Simulation summary

r2SCAN run on Pb7S2Se3Te2 (P-1), O incorporated on the Se sublattice (O_{Se}) (site 1 of 2), substituted fraction x = 1/6 finished: substitution energy = -0.30 eV
LDA run on Al2Ru3Ti (Cmmm) finished: density of states within about 0.2 eV of the Fermi level = 0.697 states/eV per atom
r2SCAN run on MnTi4Zr (C2/m) finished: density of states within about 0.4 eV of the Fermi level = 0.881 states/eV per atom
PBEsol run on AlCu2Ag (P4mm) finished: bulk modulus = 135 GPa
LDA run on Al2Mg6Ba (P4/mmm) finished: energy of formation = -0.09 eV/atom
HSE06 run on Zn3CuSc3Si2 (P-62m), (10-10) surface plane, 11.1 Å thick finished: theoretical band gap = 0.00 eV
PBEsol run on double perovskite YBa2SbO6, Er incorporated on the Y sublattice (Er_{Y}), substituted fraction x = 1/4 finished: lattice constant a = 8.394 Å, mean distance from the doped site to its 6 nearest neighbours = 2.199 Å, change in volume per atom = -0.139 %
LDA run on Sn3S4Se2 (C2/m) (remark: doubtful) finished: hole mass (harmonic mean over directions) = 0.625 m_e